Cd3HgZn2Te5Se (space group Cm, No. 8)
functional: DFT (LDA)
mixing enthalpy with respect to Cm Cd3HgZn2Te6 and Cm Cd3HgZn2Se6: 7.742 meV/atom